First-principles data

When tetragonal Sc2ZrTiCo4 in P4/mmm is calculated with MACE-MPA-0 (machine-learned potential), the bulk modulus is 137 GPa.
When tetragonal Ca3Cr2O7 in I4/mmm is calculated with CHGNet 0.3.0 (machine-learned potential) (remark: not the ground state), the bulk modulus is 122 GPa.
When rhombohedral BaB2HfO6 in R-3 is calculated with MACE-MPA-0+D3(BJ) (machine-learned potential), the bulk modulus is 99 GPa.
When Ca4RhGa3 in Pmm2 is calculated with PET-MAD-S 1.6 (machine-learned potential), the bulk modulus is 39 GPa.